Calculated properties

amorphous In-Ga-Zn oxide (In:Ga:Zn = 2:3:1), In atom (bonded to 6 O at 2.05 to 2.36 Å), defect-free, quenched sample 7
functional: LAK on r²SCAN geometries
remark: such values missed their lab check, which had only other elements; a learned potential made the glass
quadrupole coupling constant C_Q of ¹¹⁵In: 279 MHz

a-InZnO (In:Zn = 2:1), In atom (with a share of the trapped electrons; neighbours O at 2.11, 2.22, 2.35 and 2.47 Å; nearest metal In at 2.85 Å; 1.99 Å from the defect) at an O vacancy holding one H (charge -1; as H on metal; the missing O was bonded to 3 In; nearest metals In at 1.9 Å, In at 2.0 Å, In at 2.7 Å, Zn at 3.0 Å and Zn at 3.1 Å)
functional: LAK on r²SCAN geometries
remark: such values missed their lab check, which had only other elements; a learned potential made the glass; it may ionize in a larger cell; metals trap two of the electrons, and in HSE06 such forms are almost never as stable as charge +1
quadrupole coupling constant C_Q of ¹¹⁵In: -285 MHz
EFG asymmetry parameter η: 0.79

a-InGaO (In:Ga = 1:5), In atom (bonded to 5 O and 1 H; to 6 O without the defect; 2.16 Å from the defect) at an O vacancy holding one H (charge +1; as H on metal; the missing O was bonded to 1 In and 2 Ga; nearest metals Ga at 1.9 Å, Ga at 2.1 Å, In at 2.2 Å, Ga at 3.6 Å and Ga at 3.6 Å)
functional: DFT-r2SCAN
remark: such values missed their lab check, which had only other elements; a learned potential made the glass; the sign means little, as η is near 1
quadrupole coupling constant C_Q of ¹¹⁵In: -137 MHz
EFG asymmetry parameter η: 0.94

amorphous InGaZnO_x (In/Ga/Zn molar ratio 1/3/6), In atom (bonded to 5 O; 2.81 Å from the defect) at an O vacancy holding two H (charge 0; as two H on metals; the missing O was bonded to 3 In and 1 Zn; nearest metals Zn at 2.3 Å, In at 2.3 Å, In at 2.4 Å, In at 2.5 Å and In at 3.0 Å)
functional: DFT-r2SCAN
remark: such values missed their lab check, which had only other elements; a learned potential made the glass
quadrupole coupling constant C_Q of ¹¹⁵In: -157 MHz
EFG asymmetry parameter η: 0.23

a-InZnO (In:Zn = 5:1), In atom (bonded to 5 O at 2.09 to 2.18 Å), pristine structure from quench run 3
functional: r²SCAN with semicore states
remark: such values missed their lab check, which had only other elements; a learned potential made the glass
quadrupole coupling constant C_Q of ¹¹⁵In: 237 MHz

amorphous InGaZnO_x (In/Ga/Zn molar ratio 10/1/1), In atom (bonded to 5 O; 2.48 Å from the defect) at an O vacancy holding one H (charge -1; as H on metal; the missing O was bonded to 4 In; nearest metals In at 2.0 Å, In at 2.0 Å, In at 2.5 Å, In at 2.5 Å and Zn at 3.4 Å)
functional: LAK on r²SCAN geometries
remark: such values missed their lab check, which had only other elements; a learned potential made the glass; it may ionize in a larger cell; metals trap two of the electrons, and in HSE06 such forms are almost never as stable as charge +1
quadrupole coupling constant C_Q of ¹¹⁵In: -351 MHz

amorphous InGaZnO_x (In/Ga/Zn molar ratio 3/1/1), In atom (bonded to 5 O at 2.08 to 2.22 Å), pristine structure from quench run 5
functional: LAK on r²SCAN geometries
remark: such values missed their lab check, which had only other elements; a learned potential made the glass
quadrupole coupling constant C_Q of ¹¹⁵In: 360 MHz

amorphous InGaZnO_x (In/Ga/Zn molar ratio 3/2/1), In atom (bonded to 6 O; 2.61 Å from the defect) at interstitial H (charge -1; as a hydroxyl; nearest metals In at 2.5 Å, In at 2.6 Å, Ga at 2.6 Å, In at 2.6 Å and In at 2.8 Å)
functional: LAK on r²SCAN geometries
remark: such values missed their lab check, which had only other elements; a learned potential made the glass; it may ionize in a larger cell; metals trap two of the electrons, and in HSE06 such forms are almost never as stable as charge +1
quadrupole coupling constant C_Q of ¹¹⁵In: 288 MHz

amorphous InGaZnO_x (In/Ga/Zn molar ratio 1/1/4), In atom (bonded to 5 O and 1 H; to 5 O without the defect; 1.91 Å from the defect) at interstitial H (charge -1; as H on metal; nearest metals Zn at 1.9 Å, In at 1.9 Å, Zn at 2.2 Å, Zn at 2.5 Å and Zn at 3.2 Å)
functional: LAK on r²SCAN geometries
remark: such values missed their lab check, which had only other elements; a learned potential made the glass; usually not the lowest form at this charge; includes a lasting rearrangement of the glass
quadrupole coupling constant C_Q of ¹¹⁵In: 284 MHz

a-InGaO (In:Ga = 1:2), In atom (bonded to 6 O; 3.82 Å from the defect) at an O vacancy holding two H (charge 0; as two H on metals; the missing O was bonded to 2 In and 1 Ga; nearest metals Ga at 1.9 Å, Ga at 2.7 Å, In at 2.9 Å, Ga at 3.2 Å and In at 3.3 Å)
functional: LAK on r²SCAN geometries
remark: such values missed their lab check, which had only other elements; a learned potential made the glass
quadrupole coupling constant C_Q of ¹¹⁵In: -180 MHz

amorphous InGaZnO_x (In/Ga/Zn molar ratio 2/1/1), In atom (with a share of the trapped electrons; neighbours O at 2.14, 2.17, 2.21 and 2.39 Å; H at 2.30 Å; nearest metal Zn at 2.88 Å; 1.89 Å from the defect) at an O vacancy with one H 2.6 Å away (charge -1; as H on metal; the missing O was bonded to 2 In and 2 Zn; the metals nearest to the vacant site are Zn at 1.6 Å, In at 1.9 Å, In at 2.1 Å, Zn at 2.5 Å and Zn at 3.5 Å)
functional: DFT-r2SCAN
remark: such values missed their lab check, which had only other elements; a learned potential made the glass; metals trap two of the electrons, and in HSE06 such forms are almost never as stable as charge +1
quadrupole coupling constant C_Q of ¹¹⁵In: 234 MHz
EFG asymmetry parameter η: 0.51

amorphous InGaZnO_x (In/Ga/Zn molar ratio 5/1/6), In atom (bonded to 5 O; 3.27 Å from the defect) at interstitial H (charge -1; as H on metal; nearest metals Zn at 1.6 Å, In at 2.0 Å, In at 3.3 Å, In at 3.3 Å and Zn at 3.4 Å)
functional: HSE06 on r²SCAN geometries
remark: such values missed their lab check, which had only other elements; a learned potential made the glass; usually not the lowest form at this charge
quadrupole coupling constant C_Q of ¹¹⁵In: -216 MHz

a-InGaO (In:Ga = 1:1), In atom (bonded to 5 O; 3.95 Å from the defect) at interstitial H (charge -1; as H on metal; nearest metals Ga at 1.5 Å, Ga at 2.6 Å, Ga at 2.9 Å, In at 2.9 Å and Ga at 3.0 Å)
functional: HSE06 on r²SCAN geometries
remark: such values missed their lab check, which had only other elements; a learned potential made the glass; usually not the lowest form at this charge; includes a lasting rearrangement of the glass
quadrupole coupling constant C_Q of ¹¹⁵In: 190 MHz

a-InGaO (In:Ga = 2:1), In atom (bonded to 6 O; 3.74 Å from the defect) at interstitial H (charge -1; as H on metal; nearest metals Ga at 1.7 Å, In at 1.9 Å, Ga at 3.0 Å, In at 3.2 Å and In at 3.4 Å)
functional: DFT-r2SCAN
remark: such values missed their lab check, which had only other elements; a learned potential made the glass; the structure isn't a minimum in HSE06; usually not the lowest form at this charge; the sign means little, as η is near 1
quadrupole coupling constant C_Q of ¹¹⁵In: -228 MHz
EFG asymmetry parameter η: 0.90

low-density a-InGaZnO₄ model with ρ = 5.53 g·cm⁻³, In atom (with a share of the trapped electrons; neighbours O at 2.14, 2.21, 2.22 and 2.36 Å; H at 1.96 Å; nearest metal Zn at 2.80 Å; 1.93 Å from the defect) at an O vacancy with one H 2.2 Å away (charge -1; as H on metal; the missing O was bonded to 2 In and 1 Ga; the metals nearest to the vacant site are In at 1.4 Å, In at 1.9 Å, Ga at 2.9 Å, Zn at 3.0 Å and Ga at 3.1 Å)
functional: LAK on r²SCAN geometries
remark: such values missed their lab check, which had only other elements; a learned potential made the glass; it may ionize in a larger cell; metals trap two of the electrons, and in HSE06 such forms are almost never as stable as charge +1
quadrupole coupling constant C_Q of ¹¹⁵In: 146 MHz
EFG asymmetry parameter η: 0.41

a-InZnO (In:Zn = 1:2), In atom (bonded to 5 O and 1 H; to 6 O without the defect; 2.10 Å from the defect) at an O vacancy holding two H (charge 0; as two H on metals; the missing O was bonded to 1 In and 3 Zn; nearest metals Zn at 1.9 Å, Zn at 2.0 Å, In at 2.1 Å, Zn at 2.7 Å and Zn at 2.9 Å)
functional: DFT-r2SCAN
remark: such values missed their lab check, which had only other elements; a learned potential made the glass
quadrupole coupling constant C_Q of ¹¹⁵In: 147 MHz
EFG asymmetry parameter η: 0.54

glassy In₂O₃, In atom (with a share of the trapped electrons; neighbours O at 2.12, 2.19, 2.26, 2.36 and 2.52 Å; nearest metal In at 3.26 Å; 2.86 Å from the defect) at interstitial H (charge -1; as a hydroxyl; nearest metals In at 2.5 Å, In at 2.7 Å, In at 2.9 Å, In at 2.9 Å and In at 3.1 Å)
functional: LAK on r²SCAN geometries
remark: such values missed their lab check, which had only other elements; a learned potential made the glass; the structure isn't a minimum in HSE06; it may ionize in a larger cell; metals trap two of the electrons, and in HSE06 such forms are almost never as stable as charge +1
quadrupole coupling constant C_Q of ¹¹⁵In: -203 MHz
EFG asymmetry parameter η: 0.17

amorphous In-Ga oxide (In:Ga = 3:1), In atom (bonded to 5 O; 3.93 Å from the defect) at an O vacancy holding one H (charge -1; as H on metal; the missing O was bonded to 3 In and 1 Ga; nearest metals Ga at 1.7 Å, In at 1.9 Å, In at 2.4 Å, In at 2.5 Å and In at 3.6 Å)
functional: HSE06 on r²SCAN geometries
remark: such values missed their lab check, which had only other elements; a learned potential made the glass; it may ionize in a larger cell; metals trap two of the electrons, and in HSE06 such forms are almost never as stable as charge +1
quadrupole coupling constant C_Q of ¹¹⁵In: 353 MHz

amorphous InGaZnO_x (In/Ga/Zn molar ratio 2/1/3), In atom (with a share of the trapped electrons; neighbours O at 2.18, 2.20, 2.27 and 2.34 Å; nearest metal Zn at 2.80 Å; 4.44 Å from the defect) at interstitial H (charge -1; as a hydroxyl; nearest metals Zn at 2.3 Å, Zn at 2.3 Å, Zn at 2.5 Å, Zn at 2.6 Å and Zn at 2.8 Å)
functional: LAK on r²SCAN geometries
remark: such values missed their lab check, which had only other elements; a learned potential made the glass; metals trap two of the electrons, and in HSE06 such forms are almost never as stable as charge +1; includes a lasting rearrangement of the glass
quadrupole coupling constant C_Q of ¹¹⁵In: -215 MHz
EFG asymmetry parameter η: 0.25